Computed values

We ran optB88-vdW on rev-vdW-DF2 geometries on an ordered monolayer of the thiol C12H10S (R-SH → RS* + ½ H2, R = biphenyl-4-yl) on clean TiN(100) surface (molecules packed at 4.48 per nm², 2 to a cell) (remark: this kind of calculation missed its lab check; such changes were mostly too negative; noisy by about 0.05 eV) and found that its work function difference (coated minus uncoated) is 0.69 eV. We ran r2SCAN-D4//ωB97X-D3(BJ) on the gas-phase dissociative electron attachment e⁻ + CF3COMe → CF3C(O)CH2⁻ + H (parent molecule: 1,1,1-trifluoroacetone) (remark: not checked against measurements) and found that its thermochemical onset at 0 K is 1.39 eV. We ran LAK + Landauer transport on the Ru-rich planar antiphase boundary with habit plane (1 0 0) and shift vector 1/2[1 -1 1] in RuAl with the CsCl structure (remark: the same calculation in r2SCAN missed its lab check on pure metals' clean boundaries) and found that its area-specific resistance is 3.93 fΩ m², its electron reflection coefficient R (mean) is 83.2 % and its area-normalized Landauer conductance is 0.2115 ×10¹⁵ S/m². When a freestanding HfO₂ membrane with (011) faces and 8 cation layers, derived from the polar oIII polymorph (Pca2_1) (polar axis along c, 1 O replaced by NH on each surface per 37 Å² cell) is calculated with PBEsol on r2SCAN+rVV10 geometries (remark: not checked against measurements; includes the effect of the field from its faces' net charge; it may have no barrier to the lower form; rough, as the bare film leaves this phase; only metastable), the E_sub per O replaced by NH (referenced to the clean slab, NH₃ consumed, H₂O formed, negative if favored) is 1.840 eV. We ran LAK on r2SCAN geometries on an O atom (bonded to 2 In and 2 Zn; 2.48 Å from the defect) at interstitial H (charge -1; as H on metal; nearest metals Zn at 1.7 Å, In at 1.9 Å, In at 2.6 Å, Zn at 2.7 Å and In at 3.0 Å) in amorphous phase of In-Ga-Zn-O with 2:1:1 cation stoichiometry (remark: such values missed their lab check; a learned potential made the glass; usually not the lowest form at this charge) and found that its oxygen-17 quadrupolar coupling C_Q is 2.17 MHz. We ran r2SCAN with semicore states on an In atom (bonded to 4 O at 2.06 to 2.13 Å) in amorphous In-Ga mixed oxide with a molar In-to-Ga ratio of 3:1 (pristine, quenched model 1) (remark: such values missed their lab check, which had only other elements; a learned potential made the glass) and found that its ¹¹⁵In quadrupole coupling C_Q (eQV_zz/h) is -199 MHz. We ran harmonic transition-state theory on r2SCAN+rVV10//rev-vdW-DF2 on the reaction Mo((CH3)3CN)(NH)* → Mo((CH3)3CN)* + NH* on Mo/N-terminated β-Mo2N(001) (remark: the same calculation in rev-vdW-DF2 missed its lab check on barriers; the program warned about an electronic state) and found that its log10(k1/s⁻¹), forward step, T = 200 °C is -4.0, its log10(k1/s⁻¹), forward step, T = 300 °C is -1.0, its log10(k1/s⁻¹), forward step, T = 400 °C is 1.1 and its log10(k_rev/s⁻¹) at 300 °C, per site at unit coverages is 8.3. We ran PBE0-D3(BJ) on the gas-phase reaction ZnCl(NH2) → Zn(NH2) + Cl and found that its interatomic distance from zinc to the chlorine atom of the leaving ligand in the reactant is 2.074 Å, its total Wiberg-Mayer bond order to the dissociating ligand is 0.48, its relaxed force constant of the bond that breaks is 261 N/m, its total Bader charge of the departing ligand in the reactant complex is -0.59 e and its De to unrelaxed fragments is 452 kJ/mol. We ran DFT-LDA on polar orthorhombic (Pca21) ZrO₂ with Ca on 9.38% of the cation sites and compensating vacancies on 4.69% of the O sites (σ = 0, Zr₂₉Ca₃O₆₁ SQS (one configuration), monodomain, direction 1 = longest axis, direction 3 = +P defined from the fluorite structure) (remark: not checked against measurements; the polar phase is strongly distorted) and found that its elastic stiffness coefficient c44 (Voigt notation) is 65 GPa, its elastic stiffness coefficient c55 (Voigt notation) is 65 GPa and its elastic stiffness coefficient c66 (Voigt notation) is 81 GPa. When electron-impact ion-pair formation from gas-phase GeH(NH₂) giving Ge(NH₂)⁺ and H⁻ is calculated with CCSD(T)//ωB97X-D3(BJ) (remark: not checked against measurements), the thermochemical onset at 0 K is 9.07 eV. We ran ωB97M-V//ωB97X-D3(BJ) on the gas-phase dissociation SnMeCl3⁻ → SnCl3 + CH3⁻ (remark: not checked against measurements) and found that its ΔE of dissociation at 0 K is 4.61 eV. We ran RPBE//rev-vdW-DF2 on the (101) surface plane of nickel monosilicide (Pnma) (outer planes as cut: Si/Si/Ni2/Ni at depths of 0.0/0.6/0.8/2.2 Å, axes: 5.2 × 3.4 × 5.6 Å) (remark: not checked against measurements) and found that its E_vac − EF is 4.9 eV. In experiments on NiSi (Pnma), the work function is 4.84 eV.